When the (100) facet of tetragonal BeAg2SnTe4 [I-42m, #121] (12.1 Å film) is calculated with DFT-r2SCAN, the average nearest-neighbor distance is 2.605 angstrom, the film thickness t from the outermost nuclear positions is 12.08 angstrom and the closest atom–atom distance is 2.467 angstrom.
When a thin film exposing the (11-20) face of LaY4Al2 (about 8 Å thick (on the ordered crystal's own axes), with Ga for the outermost Al) is calculated with DFT-PBEsol, the average nearest-neighbor distance is 3.022 angstrom, the z_max − z_min of the atomic positions is 5.603 angstrom and the nearest-neighbor distance between a substituted site and the rest of the film is 2.943 angstrom.